Compound; Space group; Method; Result
Ag3CrO4Cl; P4/nmm; r2SCAN shifted to the HSE06 gap; "real part of the refractive index at 589 nm with the electric field perpendicular to c 2.59; refractive index at 589 nm for light polarized along c 2.54"
Na3LiU3S8; R-3m; r2SCAN shifted to the HSE06 gap; "real part of the refractive index at 589 nm with the electric field perpendicular to c 3.08; refractive index at 589 nm for light polarized along c 2.15"
Cs2Rb2ZnBi2; R-3m; r2SCAN shifted to the HSE06 gap+SOC; "real part of the refractive index at 589 nm with the electric field perpendicular to c 2.57; refractive index at 589 nm for light polarized along c 3.44"
Ba2Nd2Fe4O11; Cmmm; r2SCAN+U shifted to the HSE06 gap; "refractive index na at 589 nm 2.28; b-axis refractive index at 589 nm 2.27; refractive index at 589 nm for light polarized along c 2.30"